Computed values

At the r2SCAN meta-GGA level, ScHfTaO6 (space group P42nm) (300 K) shows a median heat-carrier MFP of 44 nm, a median group velocity of heat-carrying phonons of 3.1 km s⁻¹ and a median phonon scattering time for heat-carrying modes of 12 ps. At the r2SCAN+rVV10 level, LaCuTe2 (space group P2/m) (300 K) shows a median heat-carrier MFP of 39 nm, a median group velocity of heat-carrying phonons of 1.7 km s⁻¹ and a median phonon scattering time for heat-carrying modes of 21 ps. At the r2SCAN meta-GGA level, Cu2FeSnS4 (space group I-42m) (at 300 K) shows a median heat-carrier MFP of 160 nm, a median group velocity of heat-carrying phonons of 2.4 km s⁻¹ and a median phonon scattering time for heat-carrying modes of 66 ps. At the r2SCAN meta-GGA level, 15R-ZnS (300 K) shows a median heat-carrier MFP of 320 nm, a median group velocity of heat-carrying phonons of 2.7 km s⁻¹ and a median phonon scattering time for heat-carrying modes of 130 ps. At the r2SCAN meta-GGA level, Rb2Pt(IO3)6 (space group R-3) (300 K) shows a median heat-carrier MFP of 16 nm, a median group velocity of heat-carrying phonons of 1.8 km s⁻¹ and a median phonon scattering time for heat-carrying modes of 8.0 ps. At the r2SCAN meta-GGA level, LaVO4 (space group P4/nbm) (600 K) shows a median heat-carrier MFP of 7.3 nm, a median group velocity of heat-carrying phonons of 2.9 km s⁻¹ and a median phonon scattering time for heat-carrying modes of 2.4 ps. At the r2SCAN meta-GGA level, CuSeO4 (space group C2/c) (at 300 K) shows a median heat-carrier MFP of 32 nm, a median group velocity of heat-carrying phonons of 2.6 km s⁻¹ and a median phonon scattering time for heat-carrying modes of 11 ps. According to r2SCAN+U, Ca3CoRhO6 (space group P-1) (300 K) has a median heat-carrier MFP of 7.5 nm, a median group velocity of heat-carrying phonons of 3.2 km s⁻¹ and a median phonon scattering time for heat-carrying modes of 2.1 ps.